DFT results

Compound & Symmetry & System & Functional & Remark & Result \\
\hline
SiHOC(CH3)(CHC(CH3)(O)) adsorbed on Ir(111) & - & - & r²SCAN+rVV10//rev-vdW-DF2 & the same calculation in rev-vdW-DF2 missed its lab check & energy of formation from CH$_4$(g), H$_2$O(g), SiH$_4$(g) and H$_2$(g) 1.96 eV \\
N on O's site in amorphous In-Ga-Zn oxide (In:Ga:Zn = 5:1:3) & - & at an O site originally bonded to Zn at 2.10 Å, In at 2.10 Å, In at 2.12 Å, In at 2.33 Å, Fermi level at the conduction band minimum, against ½N2 and ½O2 & DD-PBE0 & a learned potential made the glass; not checked against measurements, and a related check on crystals missed; a single hole may be bound too weakly; one site in one model & formation energy of the defect in the 0 charge state 5.06 eV \\
O(ads) on Pt(111) & - & - & r²SCAN+rVV10//rev-vdW-DF2 & the same calculation in rev-vdW-DF2 missed its lab check & ΔE$_{form}$ (ref. H$_2$O(g) and H$_2$(g)) 0.97 eV \\
C* on Rh(111) with 13.9 pre-adsorbed O* per nm² & - & slab cell with a surface area of 1.01 nm² & rev-vdW-DF2 & this method missed its lab check on clean surfaces; an adsorbed atom has sunk below the surface & ΔE$_{form}$ (ref. CH$_4$(g) and H$_2$(g)) 2.02 eV; weakening of adsorption relative to the clean surface (positive if weaker) 0.63 eV \\
cyclo[C(CCH)CHCH(O)CHCHCH]* on Mo(111) & - & - & optB88-vdW//rev-vdW-DF2 & the same calculation in rev-vdW-DF2 missed its lab check & formation energy taking CH$_4$(g), H$_2$O(g) and H$_2$(g) as reference states 6.65 eV \\
O vacancy in the vicinity of the a-InGa$_3$Zn$_2$O$_8$/a-HfO$_2$ interface & - & layer: amorphous InGa$_3$Zn$_2$O$_8$, distance from interface 2: 4.0 Å, bonded atoms: 1 Ga + 3 In, Fermi level: VBM of a-InGa$_3$Zn$_2$O$_8$, reference: O$_2$ molecules & HISS & one site in one model; includes a wider rearrangement of the stack; not converged with the cell's size; a lower structure may be missing; not checked against measurements & formation energy, charge state +2 -4.20 eV \\
Al(CH3)3Cl adsorbed on Al/Ir-terminated IrAl(110) & - & - & RPBE//rev-vdW-DF2 & the same calculation in rev-vdW-DF2 missed its lab check & formation energy referenced to solid Al and gas-phase CH$_4$, HCl and H$_2$ 1.32 eV \\
oxygen interstitial defect in a-In-Ga-O, In/Ga = 2/1 & - & at a site where it rests at charge 0 as a peroxide ion, with O bonded to Ga at 1.98 Å, In at 2.30 Å, In at 2.32 Å, and O bonded to Ga at 2.13 Å, In at 2.13 Å, Fermi level at the conduction band minimum, against ½O2 & DD-PBE0 & a learned potential made the glass; not checked against measurements, and a related check on crystals missed; a single hole may be bound too weakly; one site in one model & formation energy of the defect in the -1 charge state 0.45 eV \\
near-interface Si vacancy in Si$_3$N$_4$/Si(001) & - & 2.5 Å past interface 2 into silicon, position bonded to 4 Si, electron chemical potential at the Si VBM, atomic chemical potential from Si & DFT-HSE06 & one site in one model; includes a wider rearrangement of the stack; not checked against measurements & formation energy, charge state 0 1.36 eV \\
H/MoSi$_2$(112) (tetragonal, Si termination, Cl precoverage 8.1 nm⁻²) & - & slab cell with a surface area of 1.24 nm² & rev-vdW-DF2 & this method missed its lab check on clean surfaces; the surface itself rearranges; the layer has a lower arrangement that the search missed; may include a further rebuilding of the surface & H$_2$(g)-referenced formation energy -0.19 eV; weakening of adsorption relative to the clean surface (positive if weaker) 0.33 eV \\
nitrogen substituting for oxygen in amorphous InGaZnO$_4$ generated with a cooling rate of 270 K/ps & - & E$_F$ at CBM, vs. ½N$_2$ and ½O$_2$, original O-site coordination: 1 Ga (1.89 Å) + 3 Zn (2.04, 2.04, 2.10 Å) & HISS & a learned potential made the glass; not checked against measurements, and a related check on crystals missed; a single hole may be bound too weakly; one site in one model; may include the glass's own relaxation & formation energy of the defect in the 0 charge state 5.13 eV \\
Ti(CH$_3$CH(CH$_3$)O) adspecies on (100)-oriented TiN ending in a mixed N/Ti layer & - & - & optB88-vdW//rev-vdW-DF2 & the same calculation in rev-vdW-DF2 missed its lab check & formation energy referenced to solid Ti and gas-phase CH$_4$, H$_2$O and H$_2$ 1.52 eV \\
one F atom replacing one O atom in amorphous In-Ga-Zn oxide (In:Ga:Zn atomic ratio 1:3:2) & - & O site, d(O–Ga) = 1.82, 1.88 Å and d(O–Zn) = 1.94 Å in the pristine structure, E$_F$ = E$_{CBM}$, chemical potentials from ½F$_2$ and ½O$_2$ & DFT-r2SCAN & a learned potential made the glass; not checked against measurements; one site in one model; in a larger cell the conduction band may take its electrons; the ion has left its site, so it's more like an interstitial near a neutral vacancy & formation energy of the defect in the -1 charge state 0.31 eV \\
N on O's site in amorphous In-Zn oxide (In:Zn = 1:2) & - & at an O site originally bonded to Zn at 1.88 Å, Zn at 1.92 Å, Zn at 1.94 Å, Zn at 2.12 Å, Fermi level at the conduction band minimum, against ½N2 and ½O2 & DFT-r2SCAN & a learned potential made the glass; not checked against measurements, and a related check on crystals missed; a single hole may be bound too weakly; one site in one model & formation energy of the defect in the 0 charge state 4.47 eV \\
Mo(CO)3(ads) on Mo3Si(110) with Si termination & - & - & r²SCAN+rVV10//rev-vdW-DF2 & the same calculation in rev-vdW-DF2 missed its lab check & formation energy referenced to solid Mo and gas-phase CH$_4$, H$_2$O and H$_2$ 4.68 eV \\
F_O in a-Ga$_2$O$_3$ & - & at an O site with original Ga–O bond lengths of 1.79, 1.86 and 1.98 Å, E$_F$ at the CBM, referenced to ½F$_2$ and ½O$_2$ & HISS & a learned potential made the glass; not checked against measurements; one site in one model; the ion has left its site, so it's more like an interstitial near a neutral vacancy & formation energy of the defect in the -1 charge state 0.24 eV \\
CH$_2$C(N)N adsorbed on NiSi(111) exposing both Ni and Si atoms & - & - & RPBE//rev-vdW-DF2 & the same calculation in rev-vdW-DF2 missed its lab check & formation energy taking CH$_4$(g), NH$_3$(g) and H$_2$(g) as reference states 3.68 eV \\
CH$_3$CO adsorbed on the Ru(10$\bar{1}$1) surface & - & - & r²SCAN+rVV10//rev-vdW-DF2 & the same calculation in rev-vdW-DF2 missed its lab check & formation energy taking CH$_4$(g), H$_2$O(g) and H$_2$(g) as reference states 1.00 eV \\
O vacancy in the vicinity of the a-InGa$_3$Zn$_2$O$_8$/a-Al$_2$O$_3$ interface & - & 0.4 Å into the amorphous Al2O3 from interface 2, at a site bonded to 2 Al + 1 Ga + 1 In, Fermi level at the VBM of amorphous InGa3Zn2O8, against O2 molecules & DFT-r2SCAN & one site in one model; a nearby site is lower; a lower state of another sort isn't counted; not checked against measurements & formation energy, charge state 0 5.71 eV \\
CHNCHC adsorbed on CoSi(100) exposing both Co and Si atoms & - & - & RPBE//rev-vdW-DF2 & the same calculation in rev-vdW-DF2 missed its lab check & formation energy taking CH$_4$(g), NH$_3$(g) and H$_2$(g) as reference states 5.94 eV \\
tantalum vacancy in amorphous Ta$_{39}$Al$_{14}$N$_{47}$ & - & site average & PBEsol on r²SCAN geometries & not checked against measurements; a learned potential made the glass; sites were chosen for an easy hop of the host's atom & ΔE$_f$ relative to bulk tantalum 2.95 eV \\
CoH(PF$_3$) adsorbed on the Co(0001) surface & - & - & rev-vdW-DF2 & this method missed its lab check; a ligand is bound by another atom than usual; some starts fell apart, so it may be short-lived & formation energy referenced to solid Co and gas-phase HF, PH$_3$ and H$_2$ -2.18 eV \\
AlHCl adsorbed on Al-terminated Al3Ti(110) & - & - & RPBE//rev-vdW-DF2 & the same calculation in rev-vdW-DF2 missed its lab check & formation energy relative to Al(s) and HCl(g) -1.54 eV \\
O$_2$_i molecule in a-In-Ga-Zn-O at an In:Ga:Zn atomic ratio of 1:2:1 & - & vs. gas-phase O$_2$, Fermi level set to the CB edge, site by a void, relaxed structure for q = 0: triplet O$_2$, zero metal coordination on each O & DFT-r2SCAN & a learned potential made the glass; not checked against measurements, and a related check on crystals missed; without dispersion; one site in one model & formation energy of the defect in the 0 charge state 0.20 eV; formation energy of the defect in the -1 charge state -0.14 eV; formation energy of the defect in the -2 charge state -0.22 eV \\
cyclic fragment cyclo[CH(SiI$_2$)CHCHCHCH] on the Si-terminated PtSi(011) slab (cell axes b < a < c) & - & - & rev-vdW-DF2 & this method missed its lab check & energy of formation from HI(g), SiH$_4$(g), CH$_4$(g) and H$_2$(g) 1.84 eV \\
adsorbed cyclo[CCHCHCHCHCH] on the Ru/Si-terminated CsCl-type RuSi(110) surface & - & - & rev-vdW-DF2 & this method missed its lab check & ΔE$_{form}$ (ref. CH$_4$(g) and H$_2$(g)) 6.20 eV \\
fluorine interstitial defect in a-Ga-Zn-O, Ga/Zn = 1/5 & - & site occupied as fluoride at defect charge -1, F shared by two Zn cations 1.93 and 1.99 Å away, electron chemical potential at the CBM, ½F$_2$ reference state & DFT-HSE06 & a learned potential made the glass; not checked against measurements; one site in one model & formation energy of the defect in the -1 charge state -3.43 eV \\
one N atom replacing one O atom in amorphous In-Ga-Zn oxide (In:Ga:Zn atomic ratio 10:1:1) & - & former O site (4 × In, originally 2.15, 2.15, 2.21, 2.21 Å), E$_F$ at CB edge, vs. 1/2 N$_2$ and 1/2 O$_2$ & DD-PBE0 & a learned potential made the glass; not checked against measurements, and a related check on crystals missed; one site in one model & formation energy of the defect in the +1 charge state 6.23 eV; formation energy of the defect in the -1 charge state 3.63 eV \\
O vacancy in the vicinity of the a-InGaZn$_4$O$_7$/a-Al$_2$O$_3$ interface & - & 0.2 Å into the amorphous Al2O3 from interface 1, at a site bonded to 1 Al + 1 Ga + 2 Zn, Fermi level at the VBM of amorphous InGaZn4O7, against O2 molecules & DFT-r2SCAN & one site in one model; a nearby site is lower; a lower state of another sort isn't counted; not converged with the cell's size; a lower structure may be missing; not checked against measurements & formation energy, charge state +2 1.60 eV \\
hexagonal B$_2$Zr & #191 & Vac$_\text{Zr}$[0] & RPBE on r²SCAN geometries & not checked against measurements; may not be converged with the cell's size & formation energy with μ_Zr = E$_{bulk}$(Zr) 5.01 eV \\
TiI(ads) on the mixed Si–Ti termination of C54-TiSi$_2$(131) (unit cell edges a < b < c) & - & - & r²SCAN+rVV10//rev-vdW-DF2 & the same calculation in rev-vdW-DF2 missed its lab check & formation energy w.r.t. Ti(s) + HI(g) + H$_2$(g) -2.73 eV \\
a-In-Ga-Zn-O (In:Ga:Zn = 3:2:1) containing an O_i defect & - & peroxide site, distances for charge 0: r(In–O_a) = 2.10, 2.12 Å, r(Zn–O_b) = 2.18 Å, r(In–O_b) = 2.21 Å, E$_C$ − E$_F$ = 0, ref. ½O$_2$ & DFT-HSE06 & a learned potential made the glass; not checked against measurements, and a related check on crystals missed; a single hole may be bound too weakly; one site in one model; a lower form of another sort isn't counted & formation energy of the defect in the -1 charge state 0.44 eV \\